First-principles data

## Si6GeC5 [Cm]
PBEsol results
mixing energy relative to SiGe and SiC in the Imm2 structure: 82.69 meV per atom

## Si3GeC2 [C2]
PET-OMat-S (machine-learned potential) results
mixing energy relative to SiGe and SiC in the Imm2 structure: 74.24 meV per atom